| Crystal | Space group | Method | Result |
|---|---|---|---|
| NiFeP | I-4m2, tetragonal | DFT (r2SCAN) | iron 3d occupation number per atom 6.8; centre of gravity of the occupied Fe 3d states with respect to the Fermi energy -2.58 eV; nickel 3d occupation number per atom 8.8; centre of gravity of the occupied Ni 3d states with respect to the Fermi energy -2.36 eV; phosphorus 3p occupation number per atom 3.9; centre of gravity of the occupied P 3p states with respect to the Fermi energy -5.48 eV |
| NiFeBaAs2 | I-4m2, tetragonal | DFT (r2SCAN) | barium 5p occupation number per atom 6.0; centre of gravity of the occupied Ba 5p states with respect to the Fermi energy -13.93 eV; iron 3d occupation number per atom 6.7; centre of gravity of the occupied Fe 3d states with respect to the Fermi energy -2.87 eV; nickel 3d occupation number per atom 8.9; centre of gravity of the occupied Ni 3d states with respect to the Fermi energy -1.86 eV |
| Y3CuGeSe7 | P63 | DFT (r2SCAN) | yttrium 4d occupation number per atom 1.8; copper 3d occupation number per atom 9.7; DOS-weighted average of E − E_VBM over occupied Cu 3d states -1.76 eV; germanium 4s occupation number per atom 1.3; DOS-weighted average of E − E_VBM over occupied Ge 4s states -9.72 eV; germanium 4p occupation number per atom 2.2 |
| CoZnGeO4 | Cmcm, orthorhombic | r2SCAN+U | zinc 3d occupation number per atom 9.9; DOS-weighted average of E − E_VBM over occupied Zn 3d states -5.28 eV; cobalt 3d occupation number per atom 7.2; DOS-weighted average of E − E_VBM over occupied Co 3d states -2.43 eV; germanium 4s occupation number per atom 0.5; DOS-weighted average of E − E_VBM over occupied Ge 4s states -8.02 eV |
| RhPtBa2N2 | Pmmm, orthorhombic | DFT (r2SCAN) | barium 5p occupation number per atom 6.0; centre of gravity of the occupied Ba 5p states with respect to the Fermi energy -13.14 eV; platinum 5d occupation number per atom 8.5; centre of gravity of the occupied Pt 5d states with respect to the Fermi energy -3.65 eV; rhodium 4d occupation number per atom 8.0; centre of gravity of the occupied Rh 4d states with respect to the Fermi energy -2.24 eV |
| BiIn2Au4 | C2/c, monoclinic | DFT (r2SCAN) | gold 5d occupation number per atom 9.7; centre of gravity of the occupied Au 5d states with respect to the Fermi energy -4.66 eV; indium 5s occupation number per atom 1.4; centre of gravity of the occupied In 5s states with respect to the Fermi energy -5.29 eV; indium 5p occupation number per atom 2.0; centre of gravity of the occupied In 5p states with respect to the Fermi energy -3.86 eV |
| C2H5ClN6PbS | P2_1/c, monoclinic | r2SCAN+rVV10 | chlorine 3p occupation number per atom 5.6; DOS-weighted average of E − E_VBM over occupied Cl 3p states -2.23 eV |
| La3In3Al | C2/m | DFT (r2SCAN) | lanthanum 5d occupation number per atom 2.1; centre of gravity of the occupied La 5d states with respect to the Fermi energy -1.44 eV; lanthanum 4f occupation number per atom 0.1; centre of gravity of the occupied La 4f states with respect to the Fermi energy -1.01 eV; indium 5s occupation number per atom 1.1; centre of gravity of the occupied In 5s states with respect to the Fermi energy -5.44 eV |
| SrSbF | P2_1/m, monoclinic | r2SCAN+rVV10 | antimony 5s occupation number per atom 1.8; centre of gravity of the occupied Sb 5s states with respect to the Fermi energy -9.42 eV; antimony 5p occupation number per atom 3.8; centre of gravity of the occupied Sb 5p states with respect to the Fermi energy -2.82 eV; fluorine 2p occupation number per atom 5.8; centre of gravity of the occupied F 2p states with respect to the Fermi energy -7.44 eV |
| PaCe2K3Te6 | C2/m, monoclinic | r2SCAN+rVV10 | protactinium 5f occupation number per atom 2.0; centre of gravity of the occupied Pa 5f states with respect to the Fermi energy -0.76 eV; tellurium 5s occupation number per atom 1.7; centre of gravity of the occupied Te 5s states with respect to the Fermi energy -11.61 eV; tellurium 5p occupation number per atom 4.7; centre of gravity of the occupied Te 5p states with respect to the Fermi energy -3.21 eV |
| Zr2Rh3Au | P-3m1 | DFT (r2SCAN) | zirconium 4d occupation number per atom 2.9; centre of gravity of the occupied Zr 4d states with respect to the Fermi energy -3.19 eV; rhodium 4d occupation number per atom 8.4; centre of gravity of the occupied Rh 4d states with respect to the Fermi energy -2.89 eV; gold 5d occupation number per atom 9.6; centre of gravity of the occupied Au 5d states with respect to the Fermi energy -5.11 eV |
| Mn2Co4Zn2C | I4/mmm | DFT (r2SCAN) | manganese 3d occupation number per atom 5.8; centre of gravity of the occupied Mn 3d states with respect to the Fermi energy -2.63 eV; cobalt 3d occupation number per atom 7.8; centre of gravity of the occupied Co 3d states with respect to the Fermi energy -2.35 eV; zinc 3d occupation number per atom 9.9; centre of gravity of the occupied Zn 3d states with respect to the Fermi energy -7.44 eV |